compound	case	theory	remark	smallest principal static dielectric constant εs,min	intermediate principal static relative permittivity	largest eigenvalue of the static dielectric tensor
anatase TiO2 with 2 W for Ti and 1 Ti vacancy in 16 formula units	lowest arrangement found, stress-free, space group C2, the ideal anatase cell's axes a ≤ b, single domain at 0 K and fixed strain	r²SCAN+rVV10 with PBEsol's Born charges and ε∞	this method missed its lab check	23.1	55.3	59.1